Computed values

r2SCAN + SOC predicts that p-type transport in monoclinic YLiO₂ has a Seebeck coefficient (1e+18 cm⁻³ doping, 300 K) of 747 uV/K, a Seebeck coefficient (1e+19 cm⁻³ doping, 300 K) of 549 uV/K, a Seebeck coefficient (1e+20 cm⁻³ doping, 300 K) of 354 uV/K and a Seebeck coefficient (1e+21 cm⁻³ doping, 300 K) of 172 uV/K. DFT (r2SCAN) gives MnMgN₂ (space group R3̄m) (evaluated at temperature T = 600 K) a Λ_median of heat-carrying phonons of 15 nm, a median group velocity of heat-carrying phonons of 4.8 km/s and a median lifetime of the phonons responsible for heat conduction of 3.0 ps. r2SCAN+rVV10 gives Au₂BaGeS₄ (space group I222) (evaluated at temperature T = 300 K) a v_median of heat carriers along the axis of smallest κ of 0.96 km/s and a median heat-carrier lifetime in the least thermally conductive direction of 15 ps. DFT (r2SCAN) gives boron oxyfluoride (space group Cm) a refractive index for light polarized at θ = 56° from z and φ = 180° from x of 1.354, a refractive index for light polarized at θ = 34° from z and φ = 0° from x of 1.429 and a n_b of 1.558.